## In4CuLa5 (space group P4/mmm)
r²SCAN results
average Bader volume per La atom: 25.9 Å3
average Bader volume per Cu atom: 24.9 Å3
average Bader volume per In atom: 35.2 Å3

## AlZnScGe2 (space group P3m1)
r²SCAN results
NN Zn–Ge separation: 2.48 angstrom
NN Al–Ge separation: 2.52 angstrom
NN Sc–Ge separation: 2.79 angstrom